Crystal	Symmetry	System	Method	Remark	Result
amorphous In-Ga-Zn oxide (In:Ga:Zn = 4:2:3)	-	O atom (bonded to 2 In and 2 Zn at 2.03 to 2.20 Å), defect-free, quenched sample 5	LAK on r2SCAN geometries	such values missed their lab check; a learned potential made the glass	quadrupole coupling C_Q of ¹⁷O -1.70 MHz
InGaZnO<sub>4</sub> (amorphous, 6.9 surface OH per nm²)	-	F atom (bonded to Si, and to In of the surface) of intact adsorbed SiF4, coverage 0.86 per nm²	r2SCAN+rVV10	one small patch, and a learned potential made the glass; the surface is metastable, as it has a lower form; a bond of the surface opens	bond length F-Si 1.82 Å; bond length F-In (to the surface) 2.22 Å; height above the adsorbate-free surface's top heavy atom -0.1 Å
amorphous Si<sub>3</sub>N<sub>4</sub> surface with 4.3 NH<sub>2</sub> nm⁻² and 4.3 NH nm⁻²	-	HfI4 adsorbed on a full inhibitor layer of acetic acid (bound by AcOH + NH2* → C2H3O2* + NH3; 4.3 per nm²), less one molecule per cell,, 1.16 nm² cell	optB88-vdW//r2SCAN+rVV10	not checked against measurements; one patch of a glass that a learned potential made; the slab has a lower form	molecular adsorption energy (negative if bound) -1.77 eV
a single Mo adatom at a close-packed step, with W in every second site of its edge, of Mo(110)	-	-	transition-state theory on r2SCAN+rVV10	this method missed its lab check on barriers; the slab's magnetism may be an artefact; the added element's arrangement is assumed	rate per path of descending the step by a hop (25 °C) 6.1e-17 s⁻¹; rate per path of descending the step by a hop (100 °C) 3.4e-11 s⁻¹; rate per path of descending the step by a hop (250 °C) 0.00012 s⁻¹; rate per path of descending the step by a hop (400 °C) 0.50 s⁻¹
pair of neutral Li and Se atoms in vacuum	-	lowest electronic state found, spin-unrestricted	scalar-relativistic r2SCAN	-	net number of unpaired spins (0.35 Å apart) 1; net number of unpaired spins (0.4 Å apart) 1; net number of unpaired spins (0.45 Å apart) 1; net number of unpaired spins (0.5 Å apart) 1; net number of unpaired spins (0.6 Å apart) 1; net number of unpaired spins (0.7 Å apart) 1
a-TiO<sub>2</sub> with an OH site density of 4.1 sites/nm²	-	reaction butanal → C4H7O* + H* (as an enolate), 1.46 nm² cell, gas at 10 Pa	transition-state theory on optB88-vdW//r2SCAN+rVV10	r2SCAN+rVV10 missed its lab check on sticking probabilities; one patch of a glass that a learned potential made; with estimated vibrations	log10 of the rate constant of the reaction from the adsorbed state in s⁻¹ (250 °C) 1.4
La5Cu4P4O4Cl2	I4/mmm	r2SCAN structure	HSE06 + Boltzmann transport with a constant mean free path	the same calculation in r2SCAN missed its lab check; may not be converged; so anisotropic that a polycrystal's value can lie far from the mean; numerically unsure, as it hardly conducts in one direction	apparent carrier density from the size of the mean Hall coefficient at 295 K 0.0615 ×10²² cm⁻³
wurtzite AlN	P63mc	Ru on Al's site, net spin 1 μB at charge +2 and 0 μB at charge +1	r2SCAN	this method missed its lab check	transition level above valence band (+2/+1) 0.51 eV; transition level below conduction band (+2/+1) 4.39 eV
(101) surface of α-cristobalite SiO<sub>2</sub> with a single-silanol density of 4.9 nm⁻²	-	etch step (*O)3Si(OCH3) + HF(g) → (*O)3SiF + CH3OH(g) (HF replacing OCH3), 1.63 nm² cell	r2SCAN+rVV10	-	highest occupied level of the slab (after the step, with any gaseous product gone, relative to vacuum) -8.24 eV; lowest unoccupied level of the slab (after the step, with any gaseous product gone, relative to vacuum) -1.54 eV; change in the cell's outward dipole (after the step, with any gaseous product gone, from the surface before the step) -0.13 e Å
reaction Mo((CH3)3CN)2(N(CH3)2)(NH2)* → Mo((CH3)3CN)2(N(CH3)2)* + NH2* on Mo/N-terminated β-Mo2N(001)	-	-	optB88-vdW//rev-vdW-DF2	the same calculation in rev-vdW-DF2 missed its lab check; the program warned about an electronic state	activation barrier from the adsorbed reactant 0.97 eV
amorphous Al2O3 with 7.2 F per nm²	-	Zr atom (bonded to 4 Cl, and to F and O of the surface) of intact adsorbed ZrCl4, coverage 0.90 per nm²	r2SCAN on r2SCAN+rVV10 geometries	one small patch, and a learned potential made the glass; the surface is metastable, as it has a lower form; a bond of the surface opens	Bader charge of Zr (ground state) 2.46 e; Bader charge of Zr (with the core hole, counting its charge) 2.41 e; adsorbate's gain of Bader electrons with the core hole (which overstates the charge transfer) 0.21
reaction NiCp2* → Ni(Cp)* + (Cp)* on Ni/Si-terminated NiSi(111) precovered with 2.6 Si per nm²	-	1.54 nm² cell	RPBE//rev-vdW-DF2	the path may rise further; only an estimate, as no saddle converged	activation barrier from the adsorbed reactant 1.55 eV; energy of the transition state relative to the gas-phase reactant 1.11 eV